PET-MAD (a learned potential) predicts that the a-SiO2 model A O diffusion path O→Si⁴⁺→O (site 140, θ(Si-O-Si) = 174° and 145°) has a final-state energy relative to the initial state of the hop of 0.292 eV and a migration barrier of 1.76 eV.
HSE06 (VASP, on a learned potential's structure) predicts that the fluorine jump across the O–Si(IV)–O unit at site 31 (Si–O–Si angles of 120° and 120°) in model E of amorphous SiO2 with total charge -1 has a final-state energy relative to the initial state of the hop of -0.331 eV and a migration barrier of 2.04 eV.
PET-MAD (a learned potential) gives the As diffusion step at the model B Si(001)–SiO2 boundary (pathway Si3+–Si3+–O, entry 3, r(Si–Si) = 2.26 Å, θ(Si–O–Si) = 128°) a final-state energy relative to the initial state of the hop of -0.956 eV and a migration barrier of 0.0774 eV.
HSE06 predicts that B hopping along Si³⁺-Si³⁺-O at a Si(001)/SiO2 interface, model B (entry 68: Si-Si 2.26 Å, Si-O-Si 167°) with charge +1 has a final-state energy relative to the initial state of the hop of -2.31 eV and a migration barrier of 1.34 eV.
PET-MAD (a learned potential) predicts that the germanium diffusion path following Si(IV)–O–Si(IV) unit 20 with a bridging angle of 129° in the amorphous SiO2 network (model G) has a final-state energy relative to the initial state of the hop of -0.370 eV and a migration barrier of 0.23 eV.
PET-MAD (a learned potential) predicts that interfacial C in -2.5%-strained Si(110)/SiO2 (hop path Si⁰→Si³⁺→O, model A, entry #62: r(Si–Si) = 2.34 Å, θ(Si–O–Si) = 150°) has a final-state energy relative to the initial state of the hop of 3.44 eV and a migration barrier of 3.73 eV.
HSE06 (CP2K, on a learned potential's structure) gives phosphorus diffusing across site 5 along the 132° Si³⁺-O-Si⁴⁺ bridge at the SiO2/Si(110) interface (model C) a final-state energy relative to the initial state of the hop of 0.203 eV and a migration barrier of 1.70 eV.
r²SCAN (CP2K, relaxed) predicts that N hopping along CH2(for O)-Si⁴⁺-CH2(for O) at a Si(110)/SiO2 interface, model A (around 30: Si-O-Si 143° and 138°) at -1.2% strain has a final-state energy relative to the initial state of the hop of 2.80 eV and a migration barrier of 4.47 eV.